Computed values

## Pt12Pd2Au in C2/m
DFT (PBEsol) results
energy of mixing from Pt4Pd and Pt4Au in the R-3m structure: -2.630 meV/atom